Simulation summary

[r2SCAN+rVV10] C22H26F4I2N4O2 (P-1): C11 = 18.3 GPa, C12 = 6.1 GPa, C13 = 14.0 GPa, C22 = 29.5 GPa, C23 = 8.7 GPa, C33 = 23.5 GPa
[r2SCAN] Ag2TeS3 (Cc): C44 = 11.8 GPa, C55 = 9.3 GPa, C66 = 16.1 GPa, C15 = -2.2 GPa, C25 = 5.4 GPa, C35 = 9.4 GPa